At the PET-OMAD-S (machine-learned potential) level, the (112̄0) surface of LaIrGe (P6₃/mmc, hexagonal) (film 4.3 angstroms in thickness) shows a surface energy per unit area of 1.13 J/m^2.
According to r2SCAN meta-GGA, the (10-10) surface of Ta2NbP3 (R32) (8.2 Å film) has a surface energy per unit area of 2.62 J/m^2.
At the HISS level, the (112̄0) surface of Ge₅Si₄C (R3m, rhombohedral) (film 5.7 angstroms in thickness) (remark: doubtful: it includes the strain energy of another functional's geometry) shows a surface energy per unit area of 1.00 J/m^2.
According to HSE06 hybrid DFT, the (10-10) surface of ZrNiGe (P63mc) (7.1 Å film) (remark: doubtful: it includes the strain energy of another functional's geometry) has a surface energy per unit area of 2.37 J/m^2.
According to EAM (force field), the (100) surface of Au₅Ag₂Cu (I4/mmm, tetragonal) (film 6.0 angstroms in thickness) has a surface energy per unit area of 1.10 J/m^2.
According to optB88-vdW, the (0001) surface of TaRh₃ (P6₃/mmc, hexagonal) (film 4.4 angstroms in thickness) (remark: doubtful: it includes the strain energy of another functional's geometry) has a surface energy per unit area of 2.43 J/m^2.
At the HSE12 level, the (110) surface of AgCu₃ (P4/mmm, tetragonal) (film 3.8 angstroms in thickness) (remark: doubtful: it includes the strain energy of another functional's geometry) shows a surface energy per unit area of 1.19 J/m^2.
According to r2SCAN meta-GGA, the (110) surface of TiNbCN (I4₁md, tetragonal) (film 4.6 angstroms in thickness) has a surface energy per unit area of 3.25 J/m^2.
At the DFT (PBEsol) level, the (100) surface of ScSbTe (I4/mmm, tetragonal) (film 10.3 angstroms in thickness) shows a surface energy per unit area of 0.74 J/m^2.
According to DFT (PBEsol), the (010) surface of AgCdInSe3 (Cm) (10.7 Å film) has a surface energy per unit area of 0.32 J/m^2.
At the DFT (PBEsol) level, the (100) surface of CsNaPtAs2 (Cmcm) (13.6 Å film) shows a surface energy per unit area of 0.34 J/m^2.
According to PET-OMat-S (machine-learned potential), the (001) surface of rock salt potassium bromide (Fm3̄m, cubic) (film 19.7 angstroms in thickness) has a surface energy per unit area of 0.10 J/m^2.
According to CHGNet 0.3.0 (machine-learned potential), the (101̄0) surface of GdPdTl (P6̄2m, hexagonal) (film 13.3 angstroms in thickness) has a surface energy per unit area of 0.54 J/m^2.
According to DFT (PBEsol), the (112̄0) surface of InAuCuBi (P3m1, trigonal) (film 6.5 angstroms in thickness) has a surface energy per unit area of 0.78 J/m^2.
At the r²SCAN+SOC level, the (100) surface of Zr₃Se₂ (I4/mmm, tetragonal) (film 3.7 angstroms in thickness) (remark: doubtful: it includes the strain energy of another functional's geometry) shows a surface energy per unit area of 1.64 J/m^2.
At the DFT (PBEsol) level, the (100) surface of MgZn4Se4Te (Imm2) (8.2 Å film) shows a surface energy per unit area of 0.39 J/m^2.